First-principles data

Crystal  Space group  System  Functional  Remark  Result
Be2GeSiN4  I-4  -  r2SCAN+rVV10  -  modulus of rigidity (G) 171 GPa; Young's modulus 409 GPa
DyFe₂B₂(110) surface  Fddd  -  DFT (r2SCAN)  -  surface energy per unit area 2.1 J/m2
ZnAl₂O₄ spinel  Fd3̄m  -  DD-RSH-CAM with spin-orbit coupling  -  theoretical energy gap 7.9 eV
wurtzite AlAs  P63mc  -  G0W0 from r2SCAN, with spin-orbit coupling where it matters, averaged at 300 K, over all directions  -  average hole effective mass (G0W0) 0.619 mₑ
Th₂PbC  P6₃/mmc  spin-orbit: if heavy  Ziman's formula (on r2SCAN's electron-phonon coupling, with PBEsol's spin-orbit correction)  -  temperature coefficient of the phonon-limited resistivity at room temperature (r2SCAN, with any spin-orbit correction) 0.349 % per K
Ba₃Hf₂O₇  I4/mmm  -  DFT (r2SCAN)  -  ΔEf -3.5 eV/atom
AgHf₄N₃  R3̄m  -  hybrid DFT (HSE06)  -  κ-weighted median phonon MFP (HSE06, BTE, 300 K) 18.1 nm; 4-phonon scattering normalised by total scattering for heat-transporting modes at room temperature (phonon Boltzmann equation, HSE06 hybrid DFT) 16.0 %; relative increase in HSE06 κph at room temperature with all elements monoisotopic 3.37 %
In₃Se₂S₂(100) surface  C2/m  -  DFT (r2SCAN)  -  E_vac − E_VBM 5.4 eV
Ir₂AgGa  P4/mmm  -  DFT (r2SCAN)  -  ΔEf 0.0 eV/atom
W₃Al₈(112) surface  C2/m  -  DFT (r2SCAN)  -  work function Φ 4.4 eV
SrZnBi2  I4/mmm  -  DFT (r2SCAN)  -  bulk modulus K 37 GPa
Sr₃MoN₄(311̄) surface  C2/c  -  DFT (r2SCAN)  -  surface energy per unit area 1.0 J/m2
chalcopyrite CuBSe₂  -  -  hybrid DFT (HSE06)  -  theoretical energy gap 2.4 eV
Ba₄Au₃Ga  Pmm2  -  DFT (r2SCAN)  -  theoretical energy gap 0.0 eV
Ba3Ti3O6(BO3)2  P31m  -  DFT (r2SCAN)  with a line 92% as strong at 339 cm⁻¹  dominant Raman peak position (120–400 cm⁻¹ window) 226 cm-1
TlIn₅S₇  P2₁/m  -  hybrid DFT (HSE06)  -  theoretical energy gap 1.2 eV
Sc₅AsSe₄  Immm  -  DFT (r2SCAN)  -  volume 20 Å³/atom
Hf₈ON₂  C2/m  -  DFT (r2SCAN)  -  energy width of the hyperbolic regime 0.00 eV; chroma C* 2; color coordinate L* 74; CIELAB a* 0.00; b* color value (+ yellow, − blue) 2; lowest plasma energy ħω_p over all polarisations 2.44 eV
Cr₅(PO₄)₄  P1̄  -  r2SCAN+U  -  bulk modulus K 90 GPa
Sr₃Al₃N₅  P1̄  -  DD-RSH-CAM with spin-orbit coupling  -  theoretical energy gap 3.9 eV
Zr4In5  I4/mmm  (110) surface  DFT (r2SCAN)  -  surface energy per unit area 1.3 J/m2
Sr₂W₂N₅  C2/m  -  hybrid DFT (HSE06)  -  ΔEf -0.7 eV/atom
BaRhSn₄(100) surface  Pmma  -  DFT (r2SCAN)  -  surface energy per unit area 0.2 J/m2
BaCdBi2  I4/mmm  -  r2SCAN+rVV10, from the optical spectrum  -  plasma frequency of the conduction electrons 3.65 eV